Simulation summary

Compound  Symmetry  System  Method  Remark  Work function [eV]  expt.
ZrCu2Si2  I4/mmm  (100) surface, 11.2 Å film  DFT (LDA)  -  4.83  -
HfAuAl  P-62m  (10-10) surface, 17.5 Å film  v2-sregTM  -  4.04  -
ZnAl₃  P4/mmm  (1 1 0) facet, t_film = 4.0 Å  hybrid DFT (HSE06)  -  4.35  -
YNi₄P₂  P4₂/mnm  (0 0 1) facet, t_film = 3.6 Å  DFT (r2SCAN)  -  4.09  -
rock-salt InAs  -  (1 1 0) facet, t_film = 12.0 Å  PBEsol+D3(BJ)  -  4.70  InAs (F-43m): work function 4.9 eV (single crystal, (110) face, cleaved facet)
Sc₂HfNiCu₂Al₃  Amm2  (0 1 0) facet, t_film = 6.0 Å  DFT-PBEsol  -  3.53  -
Au₆Cu₅  Immm  (0 0 1) facet, t_film = 11.8 Å  HSEsol  -  4.91  -
LaYAg2  Fm-3m  (110) surface, 10.4 Å film  hybrid DFT (HSE06)  -  2.99  -
HfCu4Zn4  I4/mmm  (100) surface, 4.2 Å film  DFT-PBEsol  doubtful  4.50  -
MnAu₃  -  (100) slab, around 8 Å in thickness  HSE12s  -  4.56  -
ZrNb2Mo2  Cmcm  (001) surface, 9.3 Å film  hybrid DFT (HSE06)  -  4.56  -
V2In  I4/mmm  (110) surface, 11.2 Å film  DFT-PBEsol  -  4.55  -
Nb₃W₄Mo  P4mm  (1 1 0) facet, t_film = 11.2 Å  DFT (r2SCAN)  -  4.63  -
Cs2TlMnCl6  Fm-3m  (110) surface, 14.9 Å film  DFT (LDA)  -  5.34  -
Ti₂In  P6₃/mmc  (112̄0) facet, t_film = 4.7 Å  DFT (r2SCAN)  -  4.20  -
Y₂InN  Cmcm  (0 0 1) facet, t_film = 4.8 Å  HSEsol  -  2.94  -